First-principles data

Sn3S4 (R-3m) / r2SCAN+rVV10 / exfoliation energy per unit area: 19.7 meV/Å^2 / per-atom exfoliation energy: 37 meV atom⁻¹ / single-layer electronic density of states at the Fermi energy: 0.35 per eV per atom / single-layer work function Φ: 5.47 eV / monolayer thickness t (top to bottom atomic plane): 9.60 angstrom
PdFe<sub>2</sub>Br<sub>6</sub>Cl<sub>2</sub> (P-3) / r2SCAN+U+rVV10 / exfoliation energy per unit area: 12.1 meV/Å^2 / per-atom exfoliation energy: 41 meV atom⁻¹ / depth of the monolayer valence band maximum below the vacuum level: 7.48 eV / monolayer electron affinity χ: 6.28 eV
Bi<sub>3</sub>Ca<sub>7</sub>O<sub>2</sub> (Cmmm) / r2SCAN+rVV10 / exfoliation energy per unit area: 36.2 meV/Å^2 / per-atom exfoliation energy: 68 meV atom⁻¹ / single-layer electronic density of states at the Fermi energy: 0.26 per eV per atom / single-layer work function Φ: 2.23 eV / monolayer thickness t (top to bottom atomic plane): 10.21 angstrom
SnSe (Pnma) / r2SCAN+rVV10 / exfoliation energy per unit area: 32.1 meV/Å^2 / per-atom exfoliation energy: 151 meV atom⁻¹ / depth of the monolayer valence band maximum below the vacuum level: 4.66 eV
MgSr<sub>2</sub>I<sub>6</sub> (C2/m) / r2SCAN+rVV10 / exfoliation energy per unit area: 9.5 meV/Å^2 / per-atom exfoliation energy: 56 meV atom⁻¹ / exfoliation energy relative to a lower-energy bulk stacking: 10.0 meV/Å^2 / depth of the monolayer valence band maximum below the vacuum level: 7.01 eV
GaSe<sub>2</sub> (P-1) / r2SCAN+rVV10 / exfoliation energy per unit area: 14.3 meV/Å^2 / per-atom exfoliation energy: 71 meV atom⁻¹ / depth of the monolayer valence band maximum below the vacuum level: 4.92 eV / monolayer electron affinity χ: 3.82 eV / monolayer thickness t (top to bottom atomic plane): 2.98 angstrom
GaPdBa<sub>2</sub> (R3m) / r2SCAN+rVV10 / exfoliation energy per unit area: 31.8 meV/Å^2 / per-atom exfoliation energy: 140 meV atom⁻¹ / single-layer electronic density of states at the Fermi energy: 0.81 per eV per atom / single-layer work function Φ: 2.64 eV / M<sub>tot</sub> (monolayer): 0.40 μB per formula unit
ZrGeTeSe3 (Cmc21) / r2SCAN+rVV10 / exfoliation energy per unit area: 20.3 meV/Å^2 / per-atom exfoliation energy: 67 meV atom⁻¹ / depth of the monolayer valence band maximum below the vacuum level: 5.34 eV
PaBr3 (P-1) / r2SCAN+rVV10 / exfoliation energy per unit area: 11.9 meV/Å^2 / per-atom exfoliation energy: 61 meV atom⁻¹ / exfoliation energy relative to a lower-energy bulk stacking: 12.2 meV/Å^2 / depth of the monolayer valence band maximum below the vacuum level: 4.48 eV
Sb (R-3m) / r2SCAN+rVV10 / exfoliation energy per unit area: 23.4 meV/Å^2 / per-atom exfoliation energy: 190 meV atom⁻¹ / exfoliation energy E<sub>exf</sub> with the layer frozen at its bulk geometry: 32.5 meV/Å^2
CrBr<sub>3</sub> (R-3) / r2SCAN+U+rVV10 / exfoliation energy per unit area: 13.5 meV/Å^2 / per-atom exfoliation energy: 59 meV atom⁻¹ / depth of the monolayer valence band maximum below the vacuum level: 7.12 eV / monolayer electron affinity χ: 4.83 eV
CuP<sub>4</sub>Se<sub>3</sub>Cl (P2<sub>1</sub>/c) / r2SCAN+rVV10 / exfoliation energy per unit area: 16.4 meV/Å^2 / per-atom exfoliation energy: 33 meV atom⁻¹ / depth of the monolayer valence band maximum below the vacuum level: 5.19 eV / monolayer electron affinity χ: 3.36 eV
ZrHSCl (R3m) / r2SCAN+rVV10 / exfoliation energy per unit area: 19.9 meV/Å^2 / per-atom exfoliation energy: 53 meV atom⁻¹ / exfoliation energy relative to a lower-energy bulk stacking: 20.1 meV/Å^2 / ΔV<sub>vac</sub> across the monolayer: 1.41 eV
NaSbI4 (C2/m) / r2SCAN+rVV10 / exfoliation energy per unit area: 11.0 meV/Å^2 / per-atom exfoliation energy: 62 meV atom⁻¹ / exfoliation energy relative to a lower-energy bulk stacking: 12.1 meV/Å^2
SnZrO<sub>3</sub> (R-3) / r2SCAN+rVV10 / exfoliation energy per unit area: 14.8 meV/Å^2 / per-atom exfoliation energy: 38 meV atom⁻¹ / depth of the monolayer valence band maximum below the vacuum level: 5.87 eV
Zn<sub>2</sub>P<sub>2</sub>Se<sub>6</sub> (R-3) / r2SCAN+rVV10 / exfoliation energy per unit area: 17.1 meV/Å^2 / per-atom exfoliation energy: 58 meV atom⁻¹ / depth of the monolayer valence band maximum below the vacuum level: 5.80 eV / monolayer electron affinity χ: 3.91 eV
ordered CaI<sub>0.5</sub>Br<sub>1.5</sub> (R-3m) / r2SCAN+rVV10 / exfoliation energy per unit area: 9.5 meV/Å^2 / per-atom exfoliation energy: 50 meV atom⁻¹ / depth of the monolayer valence band maximum below the vacuum level: 7.49 eV / monolayer electron affinity χ: 2.60 eV
WTe<sub>2</sub> (R3m) / r2SCAN+rVV10 / exfoliation energy per unit area: 21.9 meV/Å^2 / per-atom exfoliation energy: 79 meV atom⁻¹ / depth of the monolayer valence band maximum below the vacuum level: 4.89 eV / monolayer electron affinity χ: 3.72 eV
Sn<sub>2</sub>BiS<sub>4</sub> (R-3m) / r2SCAN+rVV10 / exfoliation energy per unit area: 22.2 meV/Å^2 / per-atom exfoliation energy: 43 meV atom⁻¹ / exfoliation energy relative to a lower-energy bulk stacking: 23.1 meV/Å^2 / single-layer electronic density of states at the Fermi energy: 0.77 per eV per atom / single-layer work function Φ: 5.71 eV
Li<sub>2</sub>PtO<sub>6</sub>H<sub>6</sub> (P-3) / r2SCAN+rVV10 / exfoliation energy per unit area: 48.7 meV/Å^2 / per-atom exfoliation energy: 79 meV atom⁻¹ / depth of the monolayer valence band maximum below the vacuum level: 5.01 eV / monolayer electron affinity χ: 1.44 eV
CuIrSr<sub>2</sub> (R3m) / r2SCAN+rVV10 / exfoliation energy per unit area: 45.7 meV/Å^2 / per-atom exfoliation energy: 178 meV atom⁻¹ / single-layer electronic density of states at the Fermi energy: 0.76 per eV per atom / single-layer work function Φ: 2.97 eV / M<sub>tot</sub> (monolayer): 0.86 μB per formula unit
UB<sub>4</sub>H<sub>16</sub> (Cmcm) / r2SCAN+rVV10 / exfoliation energy per unit area: 12.5 meV/Å^2 / per-atom exfoliation energy: 18 meV atom⁻¹ / depth of the monolayer valence band maximum below the vacuum level: 6.60 eV / monolayer electron affinity χ: 5.62 eV
Ti<sub>2</sub>CrSe<sub>6</sub> (C2/m) / r2SCAN+rVV10 / exfoliation energy per unit area: 19.2 meV/Å^2 / per-atom exfoliation energy: 68 meV atom⁻¹ / exfoliation energy relative to a lower-energy bulk stacking: 21.4 meV/Å^2 / single-layer electronic density of states at the Fermi energy: 0.16 per eV per atom / single-layer work function Φ: 5.93 eV
SrSbSe<sub>2</sub>F (P4/nmm) / r2SCAN+rVV10 / exfoliation energy per unit area: 29.1 meV/Å^2 / per-atom exfoliation energy: 49 meV atom⁻¹ / depth of the monolayer valence band maximum below the vacuum level: 4.91 eV / monolayer electron affinity χ: 4.80 eV
RuCaB (P4/nmm) / r2SCAN+rVV10 / exfoliation energy per unit area: 61.7 meV/Å^2 / per-atom exfoliation energy: 163 meV atom⁻¹ / single-layer electronic density of states at the Fermi energy: 0.58 per eV per atom / single-layer work function Φ: 3.19 eV / monolayer thickness t (top to bottom atomic plane): 4.32 angstrom
AlZnBa<sub>2</sub> (R3m) / r2SCAN+rVV10 / exfoliation energy per unit area: 33.4 meV/Å^2 / per-atom exfoliation energy: 151 meV atom⁻¹ / single-layer electronic density of states at the Fermi energy: 0.83 per eV per atom / single-layer work function Φ: 2.42 eV / M<sub>tot</sub> (monolayer): 0.58 μB per formula unit
BaSe2F10 (C2/c) / r2SCAN+rVV10 / exfoliation energy per unit area: 21.8 meV/Å^2 / per-atom exfoliation energy: 40 meV atom⁻¹ / depth of the monolayer valence band maximum below the vacuum level: 8.44 eV / monolayer electron affinity χ: 2.93 eV / monolayer thickness t (top to bottom atomic plane): 6.34 angstrom
InYSe<sub>3</sub> (R3m) / r2SCAN+rVV10 / exfoliation energy per unit area: 23.2 meV/Å^2 / per-atom exfoliation energy: 69 meV atom⁻¹ / exfoliation energy relative to a lower-energy bulk stacking: 24.2 meV/Å^2 / ΔV<sub>vac</sub> across the monolayer: 2.00 eV / monolayer thickness t (top to bottom atomic plane): 6.76 angstrom
Pt<sub>2</sub>GeO<sub>6</sub> (C2/m) / r2SCAN+rVV10 / exfoliation energy per unit area: 24.9 meV/Å^2 / per-atom exfoliation energy: 66 meV atom⁻¹ / depth of the monolayer valence band maximum below the vacuum level: 7.59 eV
TaFeTe<sub>2</sub> (Cm) / r2SCAN+rVV10 / exfoliation energy per unit area: 21.9 meV/Å^2 / per-atom exfoliation energy: 78 meV atom⁻¹ / exfoliation energy relative to a lower-energy bulk stacking: 22.1 meV/Å^2
GaSe (C2/m) / r2SCAN+rVV10 / exfoliation energy per unit area: 15.0 meV/Å^2 / per-atom exfoliation energy: 72 meV atom⁻¹ / depth of the monolayer valence band maximum below the vacuum level: 5.54 eV / monolayer electron affinity χ: 3.48 eV
triclinic C8H7BaNO5 (#2) / r2SCAN+rVV10 / exfoliation energy per unit area: 20.2 meV/Å^2 / per-atom exfoliation energy: 30 meV atom⁻¹ / depth of the monolayer valence band maximum below the vacuum level: 5.62 eV / monolayer electron affinity χ: 2.35 eV